Calculated properties

Crystal & Symmetry & Case & Functional & Remark & Result \\
\hline
Mg3N4PbSr & #8 & -1.5% strain applied along the [001] axis & GGA-PBEsol & - & electron effective mass 0.10 electron masses \\
Heusler Co2GaMn & #225 & -0.8% strain applied along the [110] axis & MACE-MPA-0 (machine-learned potential) & - & volume 11.8 Å³ per atom \\
CrAsS4 & - & sheet, on the lattice of CrPS4 & GGA-PBEsol & - & mean distance to the nearest neighbour 2.213 Å; height between the outermost atoms 3.703 Å; mean distance from the As site to its 4 nearest neighbours 2.192 Å \\
CuO2Sn & #11 & - & GGA-PBEsol & - & density of states within about 0.2 eV of the Fermi level 0.436 states/eV per atom \\
Y2Si2O7 & P21/m & +2.25% shear strain between [001] and [010] & GGA-PBEsol & - & hole mass (harmonic mean over directions) 4.268 m_e; energy relative to the unstrained cell 1.599 meV/atom; shear stress 1.782 GPa \\
Hf6CoGa2 & P-62m & at 4 GPa & r²SCAN & - & density of states within about 0.2 eV of the Fermi level 0.987 states/eV per atom \\
B3Ga4N7 & #146 & - & MVS & - & electron effective mass 0.51 electron masses \\
AlMg3O6Sc & #160 & - & rigid-ion Morse (force field) & without LO-TO splitting & highest zone-center phonon 790 cm⁻¹ \\